Simulation summary

compound; space group; method; energy relative to the composition-weighted average of TiCuAl₂ and TiPtAl₂ in their P4/mmm forms [meV atom⁻¹]
Ti₄CuPt₃Al₈; #139; r²SCAN; -12.71